DFT results

With GGA-PBEsol, we obtain for Mg4 Sn1 Te5 in Immm (remark: without LO-TO splitting) a highest optical phonon frequency at Γ of 231 cm-1. With GGA-PBEsol, we obtain for Li3Lu2ScPt3Sn3 in Imm2 (on the lattice of Li3Lu2ScPt3Ge3) (remark: without LO-TO splitting) a highest optical phonon frequency at Γ of 415 cm-1. With PET-MAD-S 1.6 (machine-learned potential), we obtain for Ca6Se3O2 in C2/m (+1% biaxial strain in the (001) plane) (remark: without LO-TO splitting) a highest optical phonon frequency at Γ of 307 cm-1. With r²SCAN, we obtain for B4 Nb3 W1 in Cm (remark: without LO-TO splitting) a highest optical phonon frequency at Γ of 646 cm-1. Calculations on As1 Ga4 P1 Sb2 in Pmm2 (-1.5% uniaxial strain along [010]) with r²SCAN (remark: without LO-TO splitting) yield a highest optical phonon frequency at Γ of 333 cm-1. With r²SCAN, we obtain for Cl6 Rb1 Sr1 Tl1 in P312 (remark: without LO-TO splitting) a highest optical phonon frequency at Γ of 241 cm-1. With MACE-MPA-0 (machine-learned potential), we obtain for Pb1 Se4 Sn2 Zn1 in Pmmm (remark: without LO-TO splitting) a highest optical phonon frequency at Γ of 152 cm-1. Calculations on Ag1 F6 Ti1 in P-1 (+0.5% biaxial strain in the (001) plane) with HISS (remark: without LO-TO splitting) yield a highest optical phonon frequency at Γ of 684 cm-1.